formula  case  theory  remark  result
the aqueous cleavage of the Si-O bond of Si(CH3)2-O in the ring Si(CH3)2O(SiH2O)2 (a cluster model of a low-k organosilicate) by acid hydrolysis with H3O⁺  3 further explicit waters, etchant at 1 mol/L, direct path with no adduct  ωB97M-V/C-PCM//B3LYP-D4  this method missed its lab check; the change with temperature is unreliable; probably too high, as the hydronium must stay beside the bond  log10(k<sub>Eyring</sub>/s⁻¹) per bond at 80 °C with 1 mol/L etchant -3.7; log10(k<sub>Eyring</sub>/s⁻¹) per bond at 160 °C with 1 mol/L etchant -2.4
SiH/C54-TiSi<sub>2</sub>(111) (Si-terminated)  -  rev-vdW-DF2  -  net Bader charge of the adsorbate -0.25 e; Δφ on adsorption at 1.36 nm² per adsorbate -0.06 eV; highest harmonic wavenumber of the adsorbate 2107 cm^-1
underdense amorphous InGaZnO<sub>4</sub> of density 4.75 g/cm³  Zn atom (bonded to 4 O at 1.92 to 2.15 Å), defect-free quenched configuration #7  LAK on r2SCAN geometries  such values missed their lab check; a learned potential made the glass  C_Q(⁶⁷Zn) 27.4 MHz
organosilicate glass (SiCOH) with two methyl groups to three Si (modelled as Si27C18O45H54)  reaction Si-O + CH3OH → Si-OCH3 + H-O of one molecule with one Si-O bond, at one 1.62 Å bond picked as typical, with the attacked Si bonded to 4 O, and the leaving O to 2 Si at an angle of 145° to the bond  r2SCAN+rVV10  the glass is a bond-switching model  zero-point contribution to the precursor-state energy (referenced to the gas-phase molecule and pristine glass) 0.05 eV; zero-point correction to E<sub>TS</sub>, with the free gas and the empty glass as reference -0.02 eV; ZPE(products) − ZPE(free reactant molecule) − ZPE(empty glass) 0.06 eV